Task: estimate the r2SCAN result for SrMg3 (R-3m).
Answer: absorption of a small sphere in water (400 to 700 nm) 23 μm²/μm³ and absorption of a small sphere in water (700 to 1350 nm) 3.9 μm²/μm³